DFT (PBEsol) predicts that tin dioxide in Pbca (remark: doubtful) has a low-frequency dielectric constant of 17. Measurements on SnO2 (P42/mnm) find a static permittivity of 9 (ceramic). r²SCAN+D3(BJ)-ATM gives Rb2TeCl4I2 in I4/mmm (at 4.5 GPa) a low-frequency dielectric constant of 9. DFT (r2SCAN) predicts that CaBr3 in P-1 has a low-frequency dielectric constant of 11. DFT (r2SCAN) gives LaAlWO₆ in P312 a low-frequency dielectric constant of 27. DFT (r2SCAN) gives CuGaCl₄ in I4̄ (+2% (001) biaxial strain) a low-frequency dielectric constant of 5. DFT (PBEsol) gives SrLa₂PbO₆ in R3̄ (cell parameters taken from SrLa₂SnO₆) a low-frequency dielectric constant of 22. r²SCAN+D3(BJ) gives calcium metagermanate perovskite in Pnma (-0.5% uniaxial strain parallel to [001]) a low-frequency dielectric constant of 17. When CaGeO3 (perovskite, Pnma) is measured, the static permittivity is 25 (approximate, decompressed high-pressure phase, infrared reflectivity). r²SCAN+D3(BJ) predicts that NaBeSb in P63/mmc has a low-frequency dielectric constant of 12. r²SCAN+D3(BJ)-ATM gives CsK₂TlF₄ in Cm a low-frequency dielectric constant of 13. DFT (r2SCAN) predicts that NaAg₃ZrSe₄ in P4̄3m (+1% (111) biaxial strain) has a low-frequency dielectric constant of 7. DFT (r2SCAN) gives K₂CdSiSe₄ in I4̄ a low-frequency dielectric constant of 11. DFT (PBEsol) predicts that CaMgS₂ in Cmcm has a low-frequency dielectric constant of 21. DFT (r2SCAN) predicts that Li₂Ag₂TiS₄ in I4̄2m has a low-frequency dielectric constant of 8. DFT (PBEsol) predicts that cadmium cyanamide in R3̄m (+0.5% (0001) biaxial strain) has a low-frequency dielectric constant of 12. DFT (r2SCAN) gives RbKCaSnO₄ in P2/m (under biaxial strain of +3% in the (001) plane, other dimensions fixed) a low-frequency dielectric constant of 13. DFT (PBEsol) gives Na₂BeGeSe₄ in I4̄ a low-frequency dielectric constant of 11. DFT (PBEsol) gives K₅PS in P4/mmm (remark: doubtful) a low-frequency dielectric constant of 16. DFT (PBEsol) predicts that SrLaAuSTe₂ in Cmcm (-0.8% (001) biaxial strain) (remark: doubtful) has a low-frequency dielectric constant of 18. DFT (PBEsol) gives K₂RbBiF₆ in R3 (+2% (112̄0) biaxial strain) a low-frequency dielectric constant of 6. DFT (r2SCAN) gives Mg2Cd2Zn2Se5S in C2 a low-frequency dielectric constant of 9. DFT (PBEsol) predicts that CsAcOSe in R3m has a low-frequency dielectric constant of 13. r²SCAN+D3(BJ)-ATM gives Cs₂Rb₂Li₂BiSb in Pm (remark: doubtful) a low-frequency dielectric constant of 11. DFT (r2SCAN) predicts that Sn₆SiO₈ in F4̄3m has a low-frequency dielectric constant of 14. DFT (PBEsol) gives Mg₄STe₃ in Amm2 a low-frequency dielectric constant of 8. BLYP predicts that Sr₂H₃Br in P3̄m1 has a low-frequency dielectric constant of 15. DFT (r2SCAN) predicts that lithium hydrosulfide in Ama2 has a low-frequency dielectric constant of 5. r²SCAN+D4 predicts that CsCaP in P4/nmm has a low-frequency dielectric constant of 11. DFT (r2SCAN) predicts that GeS2 in P41212 has a low-frequency dielectric constant of 9. DFT (r2SCAN) predicts that BaGeF₄ in Amm2 has a low-frequency dielectric constant of 10. DFT (PBEsol) gives Li₂AgBiF₆ in R3 a low-frequency dielectric constant of 12. DFT (r2SCAN) predicts that 15R-zinc sulfide has a low-frequency dielectric constant of 8. Measurements on ZnS (zincblende, F-43m) find a static permittivity of 8.1. r²SCAN+D3(BJ) gives Mg₂CdZnO₄ in I4̄2m (+2.4% (001) biaxial strain) a low-frequency dielectric constant of 7.